Simulation summary

* gaseous MoS, name: molybdenum monosulfide: ωB97X-D3(BJ) Mo-S distance 2.106 Å